| Crystal | Symmetry | System | Method | Remark | Result |
|---|---|---|---|---|---|
| Sc<sub>5</sub>AsSe<sub>4</sub> | #87 | - | isotropic Eliashberg theory in r2SCAN | - | superconducting temperature by isotropic Eliashberg theory 1.8 K |
| gadolinium palladium silicide GdPdSi<sub>3</sub> | #10 | - | r2SCAN+rVV10 | - | largest atomic moment 7.09 μB; magnetisation 0.00 T; size of the spin polarisation at Fermi level 0.00 %; lead of parallel spins over the best other order -8 meV per magnetic atom |
| silver manganese selenide AgMn<sub>4</sub>Se<sub>8</sub> | #216 | - | r²SCAN | without scattering by electrons or spins; metallic, and in good metals electrons carry most of the heat; the lattice part leaves out scattering by electrons, so may be too high | lattice thermal conductivity along a at 300 K by the Boltzmann equation in r2SCAN 2.77 W/(m K); lattice thermal conductivity along b at 300 K by the Boltzmann equation in r2SCAN 2.77 W/(m K); lattice thermal conductivity along c at 300 K by the Boltzmann equation in r2SCAN 2.77 W/(m K); mean lattice thermal conductivity with one isotope of each element at 300 K by the Boltzmann equation in r2SCAN 2.80 W/(m K); lattice thermal conductivity in its best direction at 300 K by the Boltzmann equation in r2SCAN 2.77 W/(m K) |
| strontium lanthanum iron oxide SrLaFeO<sub>4</sub> | #107 | - | HSE06 with independent particles | - | Abbe number on HSE06's bands 25.4; electronic permittivity by independent particles on HSE06's bands 4.21; absorption coefficient at 193 nm on HSE06's bands 48.17 per μm |
| yttrium zirconium oxide Y<sub>3</sub>ZrO | #123 | - | r2SCAN+rVV10 | - | density 5.37 g/cm³; energy above competing phases 117 meV/atom; cohesive energy 5.55 eV/atom; states at Fermi level 0.73 per eV per atom |
| body-centered tetragonal Sn | #139 | - | r²SCAN | - | width of the hyperbolic range of photon energy 0.00 eV; chroma C* 3; lightness L* 94.1; redness a* -3; yellowness b* 0.0; least plasma energy over polarisations 11.16 eV |
| NiAs2O6 | P-31m | - | r2SCAN+U | - | free path beyond which half of the heat is carried at 300 K by the Boltzmann equation in r2SCAN+U 59.6 nm; share of the heat-carrying phonons' scattering that is by four-phonon collisions at 300 K by the Boltzmann equation in r2SCAN+U 4.1 % |
| Sc3AsTe2 | R-3m | - | vdW-DF3-opt2 | - | computed band gap 0.0 eV |
| InSn<sub>3</sub> intermetallic | #139 | - | r²SCAN | - | net moment 0.0 μB/atom |
| tetragonal SrSnO3 | I4/mcm | - | HSE06 with spin-orbit coupling where it matters, at 300 K | - | density-of-states mass of the electrons in HSE06 0.30 mₑ |
| erbium manganese silicide ErMnSi | #62 | - | r²SCAN | - | bulk modulus 89 GPa |
| Be<sub>2</sub>Sn<sub>2</sub>As<sub>3</sub>P | #5 | - | HSE | - | computed band gap 1.3 eV |
| sodium niobium selenide NaNb<sub>5</sub>Se<sub>8</sub> | #12 | - | G0W0@r2SCAN | - | narrowing of the bands at the Fermi level by G0W0 from r2SCAN -2 %; occupied bandwidth by G0W0 from r2SCAN 6.81 eV; quasiparticle weight Z at the Fermi level by G0W0 from r2SCAN 0.664 |
| yttrium copper sulfide Y<sub>5</sub>CuS<sub>4</sub> | #87 | temperature: 300, mass of: Cu, mass: 254.0 | Boltzmann equation in the hybrid HSE06, with Cu's mass set to 254 | without scattering by electrons; metallic, and in good metals electrons carry most of the heat; the lattice part leaves out scattering by electrons, so may be too high | mean lattice thermal conductivity at 300 K by the Boltzmann equation in HSE06, with one element's mass changed 10.10 W/(m K); lattice thermal conductivity in its best direction at 300 K by the Boltzmann equation in HSE06, with one element's mass changed 12.46 W/(m K); lattice thermal conductivity in its worst direction at 300 K by the Boltzmann equation in HSE06, with one element's mass changed 8.91 W/(m K); ratio of the best direction's lattice thermal conductivity to the worst's at 300 K by the Boltzmann equation in HSE06, with one element's mass changed 1.40; mean lattice thermal conductivity with one isotope of each element at 300 K by the Boltzmann equation in HSE06, with one element's mass changed 10.47 W/(m K); lattice thermal conductivity along a at 300 K by the Boltzmann equation in HSE06, with one element's mass changed 8.91 W/(m K) |
| Cu<sub>2</sub>SiTe<sub>3</sub> | #9 | temperature: 300, mass of: Cu, mass: 9.0 | Boltzmann equation in r2SCAN+rVV10, with Cu's mass set to 9 | - | share of the heat-carrying phonons' scattering that is by four-phonon collisions at 300 K by the Boltzmann equation in r2SCAN, with one element's mass changed 15.0 %; free path beyond which half of the heat is carried at 300 K by the Boltzmann equation in r2SCAN, with one element's mass changed 170.7 nm; lattice thermal conductivity along a at 300 K by the Boltzmann equation in r2SCAN, with one element's mass changed 17.90 W/(m K); lattice thermal conductivity along b at 300 K by the Boltzmann equation in r2SCAN, with one element's mass changed 16.21 W/(m K); lattice thermal conductivity along c at 300 K by the Boltzmann equation in r2SCAN, with one element's mass changed 16.66 W/(m K) |
| Zn<sub>3</sub>(AsO<sub>4</sub>)<sub>2</sub> | #14 | - | HSE | - | computed band gap 4.4 eV |